Simulation summary

| compound | space group | system | theory | remark | result |
|---|---|---|---|---|---|
| an O vacancy with 2 N in place of 2 O beside it near the interface of amorphous SiO2 on amorphous InGaZnO4 (model 2) | - | 1.3 Å into the amorphous InGaZnO4 from interface 2 | HSE06 hybrid DFT | one site in one model; the defect moves or rebonds away from this site; this method missed its lab check | a_iso (14N, atom with the most spin, q = +3) 23.9 MHz |
| a-InGaZnO4 surface, OH coverage 6.9 nm⁻² | - | etch step *Ga + *OH + HF(g) + NH3(g) → *Ga-F + H2O(g) + NH3(g) (HF turning OH into H2O, with NH3 as the proton's relay, with its F going to Ga), 1.16 nm² cell | HSE06-D3(BJ)//r²SCAN+rVV10 | not checked against measurements; one patch of a glass that a learned potential made; the product is barely a minimum; the surface is metastable, as it has a lower form | energy change from the separated reactants to the products as adsorbed, desorption not included -1.51 eV; energy change on desorption of both gaseous products 1.17 eV |
| gas-phase dissociative electron attachment e⁻ + AlF3(SMe2) → AlF3⁻ + Me2S | - | - | ωB97M-V//ωB97X-D3(BJ) | not checked against measurements | thermodynamic threshold energy at 0 K 0.44 eV |
| gas-phase reaction Al(C2H5)2(CH3) → AlH(C2H5)(CH3) + C2H4 | - | - | ωB97M(2)//PBE0-D3(BJ) | the same calculation in ωB97M-V missed its lab check | enthalpy of reaction at 298 K 119.9 kJ mol⁻¹ |
| gas-phase reaction ZnCl(StBu) → ZnCl + StBu | - | - | PBE0-D3(BJ) | - | r(Zn-S), leaving ligand, reactant geometry 2.132 Å; total Wiberg-Mayer bond order to the leaving ligand 0.64; relaxed force constant of the cleaved bond, before cleavage 226 N/m; net charge on the dissociating ligand in the undissociated reactant from Bader analysis -0.37 e; non-ZPE-corrected dissociation energy to fragments in their unrelaxed geometries 332 kJ mol⁻¹ |
| gaseous RhClBr2 | - | name: dibromochlororhodium | PBE0-D3(BJ)//ωB97X-D3(BJ) | not checked against measurements; a ground state's spin is unsure | VIE 9.49 eV; vertical electron affinity EA_v 3.00 eV; adiabatic EA 4.09 eV |
| gas-phase reaction ZrCl(OH)3 → Zr(OH)3 + Cl | - | - | CCSD(T)//PBE0-D3(BJ) | not checked against measurements | enthalpy of bond dissociation at 298 K 489.9 kJ mol⁻¹ |
| breakdown of RuCl2(CO)2* into RuCl2(CO)* and CO* on an Ru(0001) surface carrying a preadsorbed O layer of 9.8 atoms per nm² | - | 1.02 nm² cell | harmonic transition-state theory on RPBE//rev-vdW-DF2 | the layer rearranges into a higher form than its reference, and a lower one may exist; the barrier may be too high, as the path starts above the reactants' lowest state | base-10 logarithm of the per-site reverse rate constant in s⁻¹ at 300 °C and unit coverages 4.0 |
| atomic H coadsorbed with 23.5 preadsorbed B atoms per nm² on Rh(111) | - | 1.57 nm² cell | rev-vdW-DF2 | this method missed its lab check on clean surfaces; the layer has a lower arrangement that the search missed; the search may have missed a lower arrangement of the layer; the clean surface's cell may differ in width | E_ads − E_ads(clean surface), positive if weaker -0.15 eV |
| zinc blende GaAs | F-43m | Pd replacing Ga, charge -1, no free-carrier scattering, 1e20 defects/cm³ | r²SCAN + T-matrix and Boltzmann transport | this method missed its lab check on dopants that give free carriers; rough, as its electronic state depends on the k-points; rough, as an atom is too loosely held to be harmonic; sensitive to a small gap between the defect's levels | mean rate of pure mass-difference scattering of phonons by defects at 0.5 THz 0.0032 ns⁻¹; mean rate of pure mass-difference scattering of phonons by defects at 1 THz 0.068 ns⁻¹; mean rate of pure mass-difference scattering of phonons by defects at 1.5 THz 0.68 ns⁻¹; mean rate of pure mass-difference scattering of phonons by defects at 2 THz 7.0 ns⁻¹; mean rate of pure mass-difference scattering of phonons by defects at 3 THz 6.9 ns⁻¹; mean rate of pure mass-difference scattering of phonons by defects at 4 THz 1.4 ns⁻¹ |
| interstitial H in amorphous In-Zn oxide (In:Zn = 5:1) | - | mean over 17 sites with 3 In around the hydroxyl's O, Fermi level at the conduction band minimum, against ½H2 | HSE06 hybrid DFT | a learned potential made the glass; not checked against measurements | charged-state formation energy (q = +1) -1.23 eV |
| clean RuAl(110) surface | - | surface Al atom (bonded to 6 Ru and Al, and to N of the adsorbate; level with the adsorbate-free surface's top heavy atom) beside reacted NF3 (split into N (on Al and Ru) and 3 × F (on Al and Ru)), coverage 1.00 per nm² | r²SCAN ΔSCF on r²SCAN+rVV10 geometries | its lab check passed, but had no case like this; its calibration, in a metal, may not carry over; other products may be lower | Al 2p3/2 binding energy (referenced to the Fermi level, calibrated to one measured line) 72.22 eV |
| aqueous-phase, H2PO4⁻-mediated Si–N hydrolysis of the SiN_x cluster model Si(NH2)2(OH)-NHSiH3 | - | 3 further explicit waters, etchant at 1 mol/L, associative path | ωB97M-V/SMD//B3LYP-D4 | this method missed its lab check; in ωB97M-V/SMD it lies below a neighboring minimum, so is no barrier from that side | ΔG_TS4 relative to the sum of the isolated reactants (H transfer, T = 25 °C) -20.8 kJ mol⁻¹ |
| the aqueous cleavage of the Zr-N bond of Zr(OH)3-NH2 (a cluster model of the oxidised surface of a nitride of Zr) by H3PO4 | - | 3 further explicit waters, etchant at 1 mol/L, a second alternative to the lowest path found, a path on which the metal first binds the new group | PBE0-D3(BJ)/SMD//B3LYP-D4 | this method missed its lab check; rough, as a constrained structure stands in for a saddle; the metal has fewer neighbors than in many solids, so may react far more easily than its film; the metal may hold too few waters; ωB97M-V's barriers on metals are below measured ones | overall free-energy barrier ΔG‡ (25 °C, largest climb from the reactants or any earlier minimum) 61.6 kJ mol⁻¹ |
| BMe3 adsorbed on bare W(110) | - | coverage 0.88 per nm², intact | rev-vdW-DF2 | the same calculation in r2SCAN+rVV10 missed its lab check | ΔE_ads (negative means binding) -1.48 eV |
| isolated Cu adatom at an Si-alloyed B-type step edge on Cu(111) (Si in alternate edge sites) | - | - | r²SCAN+rVV10 | this method missed its lab check on barriers; the added element's arrangement is assumed | migration barrier on the upper terrace, by hopping 0.112 eV; step-edge diffusion barrier (hopping along the step's foot) 0.529 eV; energy barrier for an adatom at the upper step edge to hop down to the lower terrace 0.355 eV; ΔE_ES for the hopping mechanism, E_TS(descent) − E_TS(terrace) 0.344 eV; interlayer diffusion barrier by the exchange (push-out) mechanism, from the upper step edge 0.187 eV; E_ES (exchange), descent saddle relative to terrace saddle 0.177 eV |
| clean TiN(100) surface | - | full inhibitor layer of hexamethyldisilazane (bound by SiMe3(NHSiMe3) → Si2C6H18N* + ½ H2), 1.78 nm² cell, 1.7 molecules per nm² | r²SCAN+rVV10 | its electronic state is in doubt | diameter of the largest hole left once the weakest-bound molecule is removed 5.9 Å; fraction of surface area covered by the molecules' vdW spheres 0.83; maximum gap diameter, d_max 3.6 Å; ⟨z_top⟩ of the adsorbed molecules relative to the surface 5.6 Å |
| Pca2_1 HfO2 (001) slab in vacuum (6 cation layers) | - | polar axis c, with 2 NH3 taken up on each face per 26 Å² cell, faces named by its polarization as cut | PBEsol on r²SCAN+rVV10 geometries | not checked against measurements; the film left that phase as it relaxed, and what it became depends on the search; rough, as the bare film leaves this phase | mean NH3 uptake energy per molecule, relative to the adsorbate-free film (negative if downhill) -0.943 eV |
| zinc-blende InP | F-43m | vacancy on In's site, charge -3, no free-carrier scattering, 1e20 defects/cm³, 300 K, relaxation-time approximation | HSE06 (partly with r²SCAN force constants) + T-matrix and Boltzmann transport | the same calculation in r2SCAN missed its lab check on dopants that give free carriers; the defect's scattering is probably a little low; the change in the bonds probably reaches beyond the atoms calculated; from a small supercell, whose images affect the defect strongly; a lower structure may have been missed; this charge state may not be the stable one | frequency at which the cumulative κ_L reaches 50% of its total 0.76 THz; phonon mean free path ℓ at which the normalised accumulated κ is 50% 700 nm |
| gas-phase reaction Pt(mmp)2 → Pt(mmp) + mmp | - | mmp: 1-methoxy-2-methyl-2-propoxo | a collision-limit estimate on PBE0-D3(BJ) | not checked against measurements | log10 of an upper bound on the high-pressure rate constant in s⁻¹ at 200 °C -20.3; log10 of an upper bound on the high-pressure rate constant in s⁻¹ at 300 °C -12.8; log10 of an upper bound on the high-pressure rate constant in s⁻¹ at 400 °C -7.6 |
| Zn_Ta in a-TaC | - | mean over sites | PBEsol on r²SCAN geometries | not checked against measurements; a learned potential made the glass; some hops differ from the host atom's; only 1 site gave a value; sites were chosen for an easy hop of the host's atom | impurity–vacancy binding energy with a neighboring V_Ta (positive values mean attraction) 0.49 eV |
| LaSi2 | I4_1/amd | 0.2 at.% excess La | r²SCAN + transition-state theory with r²SCAN vibrations | this method missed its lab check on diffusion in compounds; leaves out a mechanism that could be faster; a lower path may exist | activation energy for net-transport (non-tracer) diffusion of La along the c axis at 300 °C 4.11 eV; log10 of the mass-transport (non-tracer) diffusion coefficient of La along the c axis in cm²/s at 100 °C -53.9; log10 of the mass-transport (non-tracer) diffusion coefficient of La along the c axis in cm²/s at 300 °C -34.5; log10 of the mass-transport (non-tracer) diffusion coefficient of La along the c axis in cm²/s at 400 °C -29.1; frequency factor D_0 for net transport of lanthanum along c, as distinct from tracer diffusion 40 cm²/s; activation volume for net-transport (non-tracer) diffusion of La along the c axis 2.59 atomic volumes |
| hexagonal CdS | - | Mg interstitial defect | r²SCAN+rVV10 with HSE06 band edges + a hydrogenic model with r²SCAN's band mass | a lower state may be missing | E(2+/+) - E_VBM 2.11 eV; E_CBM - E(2+/+) 0.12 eV; E(+/0) - E_VBM 2.20 eV; E_CBM - E(+/0) 0.03 eV |
| rutile TiO2 | P4_2/mnm | F replacing O, charge 0, spin 1/2, about Cs symmetry, nucleus: Ti with 6 O at 1.92 to 2.00 Å, 3.5 Å from the atom with the most spin | DD-PBE0 on HSE06 geometries | hardly checked against measurements for such a metal; much of the isotropic part may be the PAW potential's error; the orbital term is left out, and may be large | ⁴⁷Ti isotropic hyperfine coupling constant -3.45 MHz |